{"formula": "an isolated pair of neutral P and Ag atoms", "case": "lowest electronic state found, relative to the separate atoms", "xc": "scalar-relativistic r2SCAN", "remark": "not checked against measurements", "pair potential V(r) at r = 0.6 Å [eV]": 747.3, "pair potential V(r) at r = 0.7 Å [eV]": 457.6, "pair potential V(r) at r = 0.8 Å [eV]": 283.2, "pair potential V(r) at r = 0.9 Å [eV]": 170.9, "pair potential V(r) at r = 1 Å [eV]": 104.1, "pair potential V(r) at r = 1.1 Å [eV]": 64.48}
{"formula": "aqueous oxidation of the Si-Si bond of SiH-Si at a corner of a ten-atom cage cut from silicon and capped with H, as on a (111) face (a cluster model of silicon) by peracetic acid", "case": "3 additional explicit water molecules, 1 M etchant, single-step oxidation", "xc": "r2SCAN-D4/SMD//B3LYP-D4", "remark": "this method missed its lab check", "Gibbs energy of activation at 25 °C taken as the largest increase from the reactants or any preceding minimum [kJ mol⁻¹]": 77.2, "log10 of the per-bond transition state theory rate in s⁻¹ at 25 °C in 1 M etchant": -0.7}